{"formula": "AlCu", "sg": "Pmmn", "xc": "PET-OMAD-S (machine-learned potential)", "formation enthalpy [eV per atom]": -0.16, "measured": "AlCu (C2/m): formation enthalpy = -9.8 kcal/mol (298 K)"}
{"formula": "Y2ScGaN4", "sg": "R-3m", "xc": "LDA", "formation enthalpy [eV per atom]": -1.64}
{"formula": "palladium silicide", "sg": "Fm-3m", "xc": "PBE", "remark": "doubtful: it includes the strain energy of another functional's geometry", "formation enthalpy [eV per atom]": -0.56, "measured": "Pd2Si (P-62m): formation enthalpy = -240 kJ/mol (298 K)"}
{"formula": "TaZr2C2N", "sg": "P3m1", "xc": "PET-OMAD-S (machine-learned potential)", "formation enthalpy [eV per atom]": -1.18}
{"formula": "distrontium cuprate", "sg": "Immm", "xc": "MACE-MPA-0 (machine-learned potential)", "formation enthalpy [eV per atom]": -2.22}
{"formula": "L12 AuCu3", "sg": "Pm-3m", "xc": "PBE", "formation enthalpy [eV per atom]": -0.04, "measured": "formation enthalpy = -26.8 kJ/mol, or -0.0694 eV/atom (L12)"}
{"formula": "RhPtCuAl3", "sg": "P4mm", "xc": "PW91", "remark": "doubtful: it includes the strain energy of another functional's geometry", "formation enthalpy [eV per atom]": -0.74}
{"formula": "TiCrC2", "sg": "R-3m", "xc": "PBEsol", "formation enthalpy [eV per atom]": -0.44}
{"formula": "LiGaGe", "sg": "P63mc", "xc": "r2SCAN", "formation enthalpy [eV per atom]": -0.32}
{"formula": "W2Si3", "sg": "I4/mmm", "xc": "LDA", "formation enthalpy [eV per atom]": -0.20}
{"formula": "HfTiN2", "sg": "R-3m", "xc": "PET-MAD-S 1.6 (machine-learned potential)", "formation enthalpy [eV per atom]": -1.94}
{"formula": "ordered CdS0.5Se0.5", "sg": "P3m1", "xc": "PET-OMat-S (machine-learned potential)", "formation enthalpy [eV per atom]": -0.63}